{"compound": "(0 0 1)-oriented NbNiGe surface", "space_group": "I4/mmm, tetragonal", "system": "12.9 Å thick", "method": "DFT-r2SCAN", "work function Φ [eV]": 3.3}
{"compound": "Y2ScGa9", "space_group": "P4/mmm, tetragonal", "system": "Va_Y^{×} defect, 48-atom supercell, elemental reference states", "method": "r2SCAN+SOC", "remark": "doubtful: it includes the strain energy of another functional's geometry", "ΔEf [eV]": 3.0}
{"compound": "BaZn2GaP", "space_group": "I4mm, tetragonal", "system": "Va_P^{×} defect, 25 atoms per supercell", "method": "DFT-PBEsol", "density of electronic states g(E) within roughly 0.4 eV on either side of the Fermi level [states/eV per atom]": 0.288}
{"compound": "Mo4ReS9Te", "space_group": "Cm", "system": "sheet, 2 layers", "method": "r2SCAN+D3(BJ)", "remark": "doubtful", "work function Φ [eV]": 4.0}
{"compound": "WAs2", "space_group": "C2/m, monoclinic", "method": "DFT-r2SCAN", "density of electronic states g(E) within roughly 0.4 eV on either side of the Fermi level [states/eV per atom]": 0.377}
{"compound": "(1 1 0)-oriented Nb2VMo surface", "space_group": "F-43m, cubic", "system": "8.9 Å thick", "method": "DFT-HSE06", "density of electronic states g(E) within roughly 0.2 eV on either side of the Fermi level [states/eV per atom]": 0.832}
{"compound": "(0 1 0)-oriented BaCuCrTe3 surface", "space_group": "P2_1/m, monoclinic", "system": "4.2 Å thick", "method": "DFT-PBEsol", "CBM depth below vacuum [eV]": 4.3}
{"compound": "Pb2ZnO2Cl2", "space_group": "C2/m", "system": "sheet, 1 layer", "method": "rev-vdW-DF2", "ΔEf [eV atom⁻¹]": -1.3}
{"compound": "RuRh", "system": "(10-11) film, film thickness ca. 9 Å, Miller–Bravais indices {20-21} in the underlying hexagonal lattice", "method": "DFT-r2SCAN", "work function Φ [eV]": 4.7}
{"compound": "(1 1 0)-oriented Hf4RhCu surface", "space_group": "P4/mmm, tetragonal", "system": "9.0 Å thick", "method": "DFT-PBEsol", "work function Φ [eV]": 4.0}
{"compound": "LaScAgGa", "space_group": "F-43m", "system": "neutral Ag vacancy, 32-atom cell", "method": "rMS-RPBEl", "density of electronic states g(E) within roughly 0.4 eV on either side of the Fermi level [states/eV per atom]": 0.872}
{"compound": "Zr2Si2TeSe", "space_group": "P4mm, tetragonal", "method": "PET-OMat-S (machine-learned potential)", "bulk elastic modulus [GPa]": 52}
{"compound": "Ca4PtAu", "space_group": "P4/mmm", "method": "DFT-PBEsol", "density of electronic states g(E) within roughly 0.2 eV on either side of the Fermi level [states/eV per atom]": 0.431, "G_Hill [GPa]": 14.65, "Young's modulus (Voigt–Reuss–Hill average) [GPa]": 39.38, "stiffness matrix element C11 [GPa]": 61.27, "stiffness matrix element C12 [GPa]": 44.20, "stiffness matrix element C13 [GPa]": 21.74}
{"compound": "Ba4ZrTa2RuO12", "space_group": "R-3m", "method": "BEEF-vdW", "conduction-band effective mass [m₀]": 0.97}
{"compound": "Sr5Al5Sn", "space_group": "P-6m2, hexagonal", "system": "Va_Sr^{×} defect (16-fold site), 44 atoms per supercell", "method": "SCAN+rVV10", "density of electronic states g(E) within roughly 0.4 eV on either side of the Fermi level [states/eV per atom]": 0.442}
{"compound": "TiNbMo4Ru2", "space_group": "R-3m", "system": "(10-10) surface, 6.4 Å film", "method": "DFT-r2SCAN", "work function Φ [eV]": 4.0}